Within transition-state theory on rev-vdW-DF2//r²SCAN+rVV10 (no better than guessing on published processes), the initial uptake of bis(cyclopentadienyl)cobalt after the inhibitor aniline (100 Pa; a full layer wherever it stays) on bare Cu(111) versus methylated amorphous SiO2 (a model of SiOCH), with 2.8 Si-CH3 and 1.4 OH per nm² (precursor at 10 Pa) (remark: this method missed its lab check on sticking probabilities; first steps on ideal surfaces, not a film's selectivity; one patch of a glass that a learned potential made; the slab may have a lower form; this approach missed its lab check on selectivity; uptake on Cu(111) is rough; uptake on SiOCH is rough) is found to have a log10 of the uptake selectivity for Cu(111) over SiOCH (ratio of rates) at 150 °C of 10.5, a log10 of the uptake selectivity for Cu(111) over SiOCH (ratio of rates) at 250 °C of 7.4 and a log10 of the uptake selectivity for Cu(111) over SiOCH (ratio of rates) at 350 °C of 5.4.